* Heusler Fe₂TiSb: r2SCAN real relative permittivity (n² − k²) at 633 nm 10, ε2 at 633 nm 20
* La₄AuTe₂Se (#10): r2SCAN+rVV10 Bader partial charge averaged over La sites 1.55 e, Bader partial charge averaged over Au sites -1.92 e, Bader partial charge averaged over Te sites -1.39 e, Bader partial charge averaged over Se sites -1.50 e